Computed values

Crystal; Symmetry; Theory; DOS within ~0.4 eV of E_F [states/eV per atom]
La4Pt4MgIn; P4/m; vdW-DF-cx; 0.668